Simulation summary

1. freestanding (001)-oriented monoclinic HfO2 (P21/c) thin film with a thickness of 6 cation layers, 2×1, bare, 2 Sc for Hf and 1 O vacancy per cell (53 Å²), dopants in the cation layer just beneath the outermost one: PBEsol on r2SCAN+rVV10 geometries (remark: not checked against measurements) E_sol(Sc), bixbyite Sc2O3 consumed, monoclinic HfO2 released 0.605 eV per Sc, E_vac offset change vs. undoped film (dopant-side face − far face) -0.39 eV